First-principles data

According to PBEsol, trigonal Be3Zn3SSe5 (P3m1) has a calculated min. direct gap of 2.032 eV.